Computed values

When Mo(110) with adsorbed cyclo-CH2CH2CHCHCH is calculated with RPBE//rev-vdW-DF2 (remark: the same calculation in rev-vdW-DF2 missed its lab check), the ΔEf [CH4(g)/H2(g) reference] is 5.26 eV. We ran HSE on fluorine interstitial (F_i) in low-density amorphous InGaZnO4, density 5.24 g/cc (at a site where it rests at charge -1 as a fluoride ion, with F bonded to In at 2.20 Å, In at 2.30 Å, In at 2.60 Å, Fermi level at the conduction band minimum, against ½F2) (remark: a learned potential made the glass; not checked against measurements; one site in one model) and found that its E_f (q = -1) is -3.25 eV. We ran rev-vdW-DF2 on Ru(CH3C(O)CHC(CH2)O)(acac)2 adsorbed on Ru(10-11) (acac: acetylacetonate) (remark: this method missed its lab check; close to its periodic image, so may depend on the cell's size) and found that its formation energy w.r.t. Ru(s) + CH4(g) + H2O(g) + H2(g) is 11.51 eV. We ran optB88-vdW//rev-vdW-DF2 on CHC adsorbed on Rh(111) precovered with 4.0 N per nm² (1.01 nm² cell) (remark: the same calculation in rev-vdW-DF2 missed its lab check on clean surfaces) and found that its ΔEf [CH4(g)/H2(g) reference] is 2.94 eV and its change in adsorption energy relative to the clean surface (positive = weaker binding) is 0.37 eV.